Task: estimate the LAK on r2SCAN geometries result for an O atom (bonded to 1 In and 3 Zn; 3.50 Å from the defect) at an O vacancy (charge 0; the missing O was bonded to 1 In, 1 Ga and 2 Zn; nearest metals Ga at 1.7 Å, Zn at 1.7 Å, In at 2.6 Å, Zn at 2.8 Å and Ga at 3.7 Å) in a-InGaZnO4 (cooling rate 3 K/ps) (remark: such values missed their lab check; a learned potential made the glass).
Answer: quadrupole coupling C_Q of ¹⁷O 2.33 MHz

Task: estimate the r²SCAN result for an O atom (bonded to 4 Zn; to 3 Zn without the defect; 3.64 Å from the defect) at an O vacancy (charge 0; the missing O was bonded to 4 Zn; nearest metals Zn at 1.4 Å, Zn at 1.9 Å, Zn at 1.9 Å, Ga at 3.3 Å and Zn at 3.5 Å) in amorphous Ga-Zn oxide (Ga:Zn = 1:5) (remark: such values missed their lab check; a learned potential made the glass).
Answer: quadrupole coupling C_Q of ¹⁷O 3.59 MHz and field-gradient asymmetry η 0.30

Task: estimate the LAK on r2SCAN geometries result for an O atom (bonded to 3 In and 1 Ga; 3.72 Å from the defect) at an O vacancy holding two H (charge +2; as one H on metal and a hydroxyl; the missing O was bonded to 2 Ga and 1 Zn; nearest metals Ga at 1.7 Å, Zn at 1.9 Å, Ga at 2.5 Å, Ga at 3.1 Å and In at 3.5 Å) in amorphous In-Ga-Zn oxide (In:Ga:Zn = 1:3:2) (remark: such values missed their lab check; a learned potential made the glass; the sign means little, as η is near 1).
Answer: quadrupole coupling C_Q of ¹⁷O 2.54 MHz

Task: estimate the LAK on r2SCAN geometries result for an O atom (bonded to 1 In, 1 Ga and 2 Zn; 2.81 Å from the defect) at an O vacancy holding one H (charge +1; as H on metal; the missing O was bonded to 2 In and 2 Zn; nearest metals Zn at 2.0 Å, In at 2.2 Å, In at 2.2 Å, Zn at 2.5 Å and Zn at 3.5 Å) in a-In–Ga–Zn–O with cation ratio In:Ga:Zn = 2:1:1 (remark: such values missed their lab check; a learned potential made the glass; the sign means little, as η is near 1).
Answer: quadrupole coupling C_Q of ¹⁷O -1.67 MHz

Task: estimate the r2SCAN with semicore states result for an O atom (bonded to 1 In and 3 Zn at 1.93 to 2.10 Å) in a-In–Ga–Zn–O with cation ratio In:Ga:Zn = 5:1:6 (defect-free quenched configuration #1) (remark: such values missed their lab check; a learned potential made the glass).
Answer: quadrupole coupling C_Q of ¹⁷O 2.37 MHz

Q: What does LAK on r2SCAN geometries give for an O atom (bonded to 4 Zn; 3.63 Å from the defect) at interstitial H (charge -1; as a hydroxyl; nearest metals Zn at 2.4 Å, Zn at 2.4 Å, In at 2.5 Å, In at 2.6 Å and Zn at 3.4 Å) in amorphous In-Zn-O with In:Zn = 1:3 (remark: such values missed their lab check; a learned potential made the glass; it may ionize in a larger cell; metals trap two of the electrons, and in HSE06 such forms are almost never as stable as charge +1)?
A: The quadrupole coupling C_Q of ¹⁷O is -1.04 MHz.

Task: estimate the HSE06 on r2SCAN geometries result for an O atom (bonded to 2 In, 1 Ga and 1 Zn; 3.26 Å from the defect) at interstitial H (charge +1; as a hydroxyl; nearest metals In at 2.7 Å, Ga at 2.7 Å, In at 2.7 Å, In at 2.8 Å and In at 2.9 Å) in a-In–Ga–Zn–O with cation ratio In:Ga:Zn = 4:1:1 (remark: such values missed their lab check; a learned potential made the glass).
Answer: quadrupole coupling C_Q of ¹⁷O 1.93 MHz

Task: estimate the LAK on r2SCAN geometries result for an O atom (bonded to 1 Ga and 2 Zn; to 2 Ga and 2 Zn without the defect; 3.03 Å from the defect) at interstitial H (charge -1; as H on metal; nearest metals Ga at 1.6 Å, Ga at 2.4 Å, Zn at 2.5 Å, Zn at 3.0 Å and In at 3.5 Å) in a-In–Ga–Zn–O with cation ratio In:Ga:Zn = 2:2:1 (remark: such values missed their lab check; a learned potential made the glass; usually not the lowest form at this charge; includes a lasting rearrangement of the glass).
Answer: quadrupole coupling C_Q of ¹⁷O 3.58 MHz

Task: estimate the LAK on r2SCAN geometries result for an O atom (bonded to 4 In and 1 Ga; 2.63 Å from the defect) at interstitial H (charge -1; as H on metal; nearest metals Ga at 1.7 Å, In at 1.7 Å, Ga at 2.6 Å, In at 2.9 Å and In at 3.4 Å) in amorphous In-Ga-O with In:Ga = 3:1 (remark: such values missed their lab check; a learned potential made the glass; usually not the lowest form at this charge; includes a lasting rearrangement of the glass).
Answer: quadrupole coupling C_Q of ¹⁷O 1.82 MHz

Q: What does LAK on r2SCAN geometries give for an O atom (bonded to 1 In and 2 Ga; 3.98 Å from the defect) at an O vacancy holding one H (charge -1; as H on metal; the missing O was bonded to 1 In, 2 Ga and 1 Zn; nearest metals Ga at 1.6 Å, In at 1.8 Å, Ga at 2.1 Å, Zn at 2.6 Å and Zn at 3.6 Å) in a-In–Ga–Zn–O with cation ratio In:Ga:Zn = 1:2:1 (remark: such values missed their lab check; a learned potential made the glass; metals trap two of the electrons, and in HSE06 such forms are almost never as stable as charge +1)?
A: The quadrupole coupling C_Q of ¹⁷O is 5.08 MHz.

Q: What does r²SCAN give for an O atom (bonded to 3 Zn; 3.17 Å from the defect) at an O vacancy (charge +2; the missing O was bonded to 1 In and 3 Zn; nearest metals Zn at 1.9 Å, Zn at 2.1 Å, In at 2.2 Å, Zn at 2.5 Å and Zn at 3.6 Å) in a-In–Ga–Zn–O with cation ratio In:Ga:Zn = 1:1:4 (remark: such values missed their lab check; a learned potential made the glass)?
A: The quadrupole coupling C_Q of ¹⁷O is 5.05 MHz and the field-gradient asymmetry η is 0.28.

Q: What does HSE06 on r2SCAN geometries give for an O atom (bonded to 3 Ga; to 2 Ga and 1 Zn without the defect; 3.40 Å from the defect) at an O vacancy holding one H (charge -1; as H on metal; the missing O was bonded to 2 Ga and 1 Zn; nearest metals Ga at 1.3 Å, Ga at 2.0 Å, Zn at 2.1 Å, Ga at 3.1 Å and Ga at 3.3 Å) in amorphous Ga-Zn-O with Ga:Zn = 2:1 (remark: such values missed their lab check; a learned potential made the glass; metals trap two of the electrons, and in HSE06 such forms are almost never as stable as charge +1; the sign means little, as η is near 1)?
A: The quadrupole coupling C_Q of ¹⁷O is 4.34 MHz.